First-principles data

## ScIr2Ga [Fm-3m]
MS2 results
electronic density of states near the Fermi level (within about 0.2 eV): 0.098 states/eV per atom

## SrRuO3 [P6_3mc], under 10 GPa
DFT-PBEsol results
electronic density of states near the Fermi level (within about 0.2 eV): 0.662 states/eV per atom

## MnFe5Pd2 [Pmmm], (001) biaxial strain, ε = +2%
r2SCAN-L results
electronic density of states near the Fermi level (within about 0.2 eV): 0.728 states/eV per atom
spin polarization P close to the Fermi level: -62.06 %
maximum atom-resolved spin moment: 3.724 Bohr magnetons

## BaSi2 [P6/mmm]
WC results
electronic density of states near the Fermi level (within about 0.2 eV): 0.605 states/eV per atom
average electron speed at the Fermi level: 5.591 10⁵ m/s

## Ni4Cu3 [I4/mmm], ε_biax = +1.5% in the (001) plane, all other strains zero
DFT-HSE06 results
electronic density of states near the Fermi level (within about 0.2 eV): 0.382 states/eV per atom
spin polarization P close to the Fermi level: -47.10 %
maximum atom-resolved spin moment: 0.964 Bohr magnetons

## hexagonal Pd2Si, (11-20) biaxial strain, ε = -2%
r2SCAN+SOC results
electronic density of states near the Fermi level (within about 0.2 eV): 0.195 states/eV per atom

## 1T-PtTe2, (0001) biaxial strain, ε = -1%
DFT-PBEsol results
remark: doubtful: it relaxed to a cell whose proportions differ from the given one's by over 8%
electronic density of states near the Fermi level (within about 0.2 eV): 0.447 states/eV per atom
average electron speed at the Fermi level: 5.514 10⁵ m/s
strain energy: 2.712 meV atom⁻¹
mean in-plane normal stress in the tension-positive convention: -1.721 GPa

## VZrCN [P4mm], on the lattice of TiZrCN
DFT-r2SCAN results
electronic density of states near the Fermi level (within about 0.2 eV): 0.532 states/eV per atom

## WVS2Se2 [P-6m2]
HSE06+D3(BJ) results
electronic density of states near the Fermi level (within about 0.2 eV): 0.091 states/eV per atom
spin polarization P close to the Fermi level: 41.53 %
maximum atom-resolved spin moment: 1.103 Bohr magnetons

## YbNi2As2 [I4/mmm], ε_biax = +2% in the (100) plane, all other strains zero
MS-B86bl results
electronic density of states near the Fermi level (within about 0.2 eV): 0.483 states/eV per atom
strain energy: 9.012 meV atom⁻¹
mean in-plane normal stress in the tension-positive convention: 4.476 GPa

## CaPd3B [Pm-3m]
PBEsol+SOC results
electronic density of states near the Fermi level (within about 0.2 eV): 0.721 states/eV per atom

## Ge3Si3C2 [Pmm2]
DFT (LDA) results
electronic density of states near the Fermi level (within about 0.2 eV): 0.053 states/eV per atom